PBEsol gives Pt3Co2 (space group Cmmm) a bulk modulus B_0 of 259 GPa.